B at the Σ9 symmetric tilt GB in bcc W with boundary plane (114) and tilt axis [1-10], interstitial, 1.17 solute atoms/nm²; r²SCAN; minimum B-W internuclear distance 2.27 angstrom; Bader partial charge on the B solute -1.21 e; Δδn (normal expansion, relative to clean GB) 0.05 angstrom